r²SCAN+rVV10 predicts that Nb on Mo's site beside N on S's site in free-standing monolayer 2H-MoS2 (remark: a lower bound, as the guest's own compounds aren't counted; not checked against measurements) has a formation energy when neutral (Mo-rich, with Nb from bcc Nb and N from N2 gas) of -0.30 eV and a formation energy when neutral (S-rich, with Nb from bcc Nb and N from N2 gas) of -1.69 eV. scalar-relativistic r²SCAN predicts that a two-atom system of uncharged Al and S in free space (lowest electronic state found) has a highest occupied orbital energy (1.5 Å apart) of -5.71 eV, a highest occupied orbital energy (1.6 Å apart) of -5.97 eV and a highest occupied orbital energy (1.8 Å apart) of -6.36 eV. r²SCAN+rVV10 gives B(OMe)3 adsorbed on α-cristobalite SiO2(101) with 4.9 single silanols per nm² (coverage 0.61 per nm², intact) a shortest hydrogen bond (O-H···O, from the surface's H to the acceptor) of 1.85 Å and a largest change in C-O bond length on adsorption of 0.018 Å. DD-RSH-CAM predicts that Mg on Si's site in α-Si3N4 [P31c] (on the 6c site with 4 N neighbours at a mean 1.73 Å) has a zero phonon line (electron capture at charge -1) of 5.02 eV, a relaxation energy (electron capture at charge -1) of 0.98 eV, a mean phonon energy (electron capture at charge -1) of 93 meV, a lower bound on the Huang Rhys factor (electron capture at charge -1) of 10.5, a classical barrier to nonradiative capture (electron capture at charge -1) of 4.18 eV and an emission peak if radiative (electron capture at charge -1) of 4.04 eV. DFT (r2SCAN) predicts that a complex of N at the O position and a vacant O site in α-Al2O3 [R-3c] (charge -1, C1 symmetry, local vibrational mode: the only one) (remark: its lab check passed, but had no case like this) has an isotope shift of the harmonic wavenumber (¹⁵N in place of ¹⁴N at the defect's N) of -22.7 cm-1. B3LYP-D4/C-PCM with no outer waters gives the aqueous [Ce(H2O)9] complex with a net charge of +4 (tricapped trigonal prismatic, singlet) a O-H bond length of the most positive H of 0.973 Å, a zero-point energy of 577.0 kJ/mol and a coordination number of Ce of 9. RPBE gives Al on the Ni site at the (101) twin boundary in MnP-type NiSi (0.99 solute atoms per nm²) (remark: not checked against measurements; a lower structure may exist) a segregation energy from the same sort of site in bulk NiSi (negative if bound) (most stable site) of -1.46 eV. LAK on r²SCAN geometries gives a Ga atom (bonded to 4 O; 2.62 Å from the defect) at interstitial H (charge -1; as a hydroxyl; nearest metals Ga at 2.5 Å, Ga at 2.6 Å, In at 2.7 Å, In at 2.7 Å and In at 2.8 Å) in amorphous indium gallium zinc oxide with an atomic ratio of In:Ga:Zn = 2:1:1 (remark: such values missed their lab check; a learned potential made the glass; metals trap two of the electrons, and in HSE06 such forms are almost never as stable as charge +1; includes a lasting rearrangement of the glass) a quadrupole coupling C_Q of ⁷¹Ga of 11.5 MHz.